First-principles data

## tetragonal BaCaSb (space group P4/nmm)
HSE12s results
theoretical band gap: 0.00 eV

## Sc5Sb4S (space group I4/mmm), (100) surface, 4.0 Å film
HSEsol results
theoretical band gap: 0.00 eV

## (010) monoclinic CaLa2Ni4Ga2 surface (space group C2/m), 8.3 Å film
DFT-HSE06 results
theoretical band gap: 0.00 eV

## (100) tetragonal BaMgAu surface (space group P4/nmm), 13.4 Å film
DFT-HSE06 results
theoretical band gap: 0.00 eV

## Ti5Fe4Ga (space group P4/mmm), (101) surface, 8.6 Å film
DFT-HSE06 results
theoretical band gap: 0.00 eV

## (100) monoclinic Sc5AsTe5 surface (space group C2/m), 6.0 Å film
SOGGA results
theoretical band gap: 0.00 eV

## monoclinic Ge3SiC (space group Cm)
DFT-HSE06 results
remark: doubtful
theoretical band gap: 0.31 eV

## rhombohedral Zr2GaC (space group R3m)
HISS results
theoretical band gap: 0.00 eV

## cubic Mn2FeIr (space group Fm-3m)
PBEsol+DMFT results
theoretical band gap: 0.00 eV

## (10-10) hexagonal Zr3Ti3SiAs2 surface (space group P-62m), 6.0 Å film
DFT-HSE06 results
theoretical band gap: 0.00 eV

## (100) tetragonal HfTaAg surface (space group P4/nmm), 13.5 Å film
DFT-r2SCAN results
theoretical band gap: 0.00 eV

## hexagonal Ti6Ga2As (space group P-62m)
AM05 results
theoretical band gap: 0.00 eV

## Mg2C3 (space group C2/m), (010) surface, 7.0 Å film
DFT (LDA) results
theoretical band gap: 1.45 eV

## (100) orthorhombic CuBiSF2 surface (space group Cmcm), 3.8 Å film
DFT-r2SCAN results
theoretical band gap: 2.60 eV

## Ca2YAu2AgIn3 (space group Amm2), (010) surface, 20.3 Å film
DFT-HSE06 results
theoretical band gap: 0.00 eV

## monoclinic HfNi2Te3 (space group C2/m)
HSE12 results
theoretical band gap: 0.00 eV

## monoclinic Li3Au8 (space group C2/m)
vdW-DF-cx results
theoretical band gap: 0.00 eV

## (100) tetragonal Rb2TiCl4Br2 surface (space group I4/mmm), 10.7 Å film
DFT-HSE06 results
theoretical band gap: 3.18 eV

## hexagonal ZrCu2Ga (space group P63/mmc)
DFT-HSE06 results
theoretical band gap: 0.00 eV

## monoclinic Cs2Rb2AgAuP2 (space group C2)
DD-RSH-CAM results
theoretical band gap: 1.98 eV

## (100) monoclinic Zr4Zn2S surface (space group C2/m), 4.4 Å film
DFT-PBEsol results
theoretical band gap: 0.00 eV

## (110) cubic TiMnRuSn surface (space group F-43m), 4.3 Å film
MVS results
remark: doubtful
theoretical band gap: 0.00 eV

## hexagonal ScZrS3 (space group P-6c2)
DFT-HSE06 results
theoretical band gap: 0.00 eV

## (101) tetragonal ordered Ba1.5Ca0.5Mg surface (space group P4/mmm), 8.2 Å film
DFT-PBEsol results
theoretical band gap: 0.00 eV